Simulation summary

| crystal | symmetry | case | theory | remark | result | experimental value |
|---|---|---|---|---|---|---|
| rhombohedral ZnPt3Sr2 | R-3m | - | HSE06 | - | density of states within about 0.4 eV of the Fermi level 0.258 states/eV per atom; highest zone-centre vibration of the computed cell 195.6 cm⁻¹ | - |
| tetragonal Ga3AlP2N2 | I4/mmm | - | PBEsol | - | density of states within about 0.4 eV of the Fermi level 0.333 states/eV per atom; highest zone-centre vibration of the computed cell 435.1 cm⁻¹ | - |
| monoclinic SnPdAg2Mg2 | Cm | - | r²SCAN | - | density of states within about 0.4 eV of the Fermi level 0.234 states/eV per atom; highest zone-centre vibration of the computed cell 251.6 cm⁻¹ | - |
| monoclinic WNb3S8 | C2/m | - | optB86b-vdW | - | density of states within about 0.4 eV of the Fermi level 0.511 states/eV per atom | - |
| tetragonal VNbF6 | I4/mmm | under uniaxial strain of +0.5% in the [110] direction | PBEsol | - | density of states within about 0.4 eV of the Fermi level 0.519 states/eV per atom; highest zone-centre vibration of the computed cell 545.9 cm⁻¹; largest spin moment on one atom 1.989 μB; energy relative to the unstrained cell 0.299 meV/atom; uniaxial stress, positive in tension 1.211 GPa | - |
| cubic BiRh4Mn4Sb3 | P-43m | - | HSE06 | - | density of states within about 0.4 eV of the Fermi level 0.507 states/eV per atom; spin polarisation near the Fermi level -1.94 %; highest zone-centre vibration of the computed cell 209.6 cm⁻¹; largest spin moment on one atom 4.362 μB; energy of mixing from MnRhSb and MnRhBi in the F-43m structure 1.536 meV/atom | - |
| tetragonal Sn2Ni | I4/mcm | - | HSE06 | - | density of states within about 0.4 eV of the Fermi level 0.336 states/eV per atom; highest zone-centre vibration of the computed cell 182.1 cm⁻¹ | - |
| hexagonal Ga2Ag3Sr | P6/mmm | - | SCAN+rVV10 | - | density of states within about 0.4 eV of the Fermi level 0.405 states/eV per atom | - |
| tetragonal Zr2P | P4/nmm | - | r²SCAN+SOC | - | density of states within about 0.4 eV of the Fermi level 0.545 states/eV per atom | - |
| BaTi2As2O | P4/mmm | - | AM05 | - | density of states within about 0.4 eV of the Fermi level 0.596 states/eV per atom | - |
| L10 PtCr | - | - | HSE12 | - | density of states within about 0.4 eV of the Fermi level 0.802 states/eV per atom; highest zone-centre vibration of the computed cell 235.7 cm⁻¹; largest spin moment on one atom 3.724 μB | PtCr (CuAu (L1_0) type, P4/mmm): ordered moment = 2.24 μB (for Cr, 298 K, neutron diffraction) |
| monoclinic PtB (platinum monoboride) | C2/m | - | r²SCAN | - | density of states within about 0.4 eV of the Fermi level 0.262 states/eV per atom | - |
| rhombohedral Al4Pt3Co | R3 | - | PBEsol | - | density of states within about 0.4 eV of the Fermi level 0.537 states/eV per atom; shear modulus (Hill average) 70.77 GPa; Young's modulus (Hill average) 189.3 GPa; highest zone-centre vibration of the computed cell 372.5 cm⁻¹; energy of mixing from PtAl and CoAl in the P213 structure 25.68 meV/atom; Poisson's ratio (Hill average) 0.337 | - |
| cubic Pt4Mg3YSb4 | P-43m | - | HSE06 | doubtful | density of states within about 0.4 eV of the Fermi level 0.323 states/eV per atom | - |
| cubic SiSe2 (silicon diselenide) | Pa-3 | - | TASK | - | density of states within about 0.4 eV of the Fermi level 0.261 states/eV per atom | - |
| orthorhombic Ta4Ti4SiGe3 | Amm2 | under biaxial strain of -1.2% in the (100) plane | r²SCAN | - | density of states within about 0.4 eV of the Fermi level 0.556 states/eV per atom; energy relative to the unstrained cell 6.029 meV/atom; mean in-plane stress, positive in tension -4.863 GPa | - |